First-principles data

| crystal | space group | system | functional | remark | result |
|---|---|---|---|---|---|
| Ge3Si2C | P3m1 | - | HSE06 | doubtful: it includes the strain energy of another functional's geometry | formation energy 0.4 eV per atom |
| ZrNiGe | P4/nmm | - | r2SCAN+rVV10 | - | density of states within about 0.2 eV of the Fermi level 0.486 states/eV per atom |
| AuAgIn(110) surface | I4mm | 11.2 Å slab | PBEsol | doubtful | work function 4.4 eV |
| TiCu2Al | Fm-3m | substitutional Ru impurity at the Ti site, 1 out of 8 | AM05 | doubtful: it includes the strain energy of another functional's geometry | substitution energy 1.8 eV |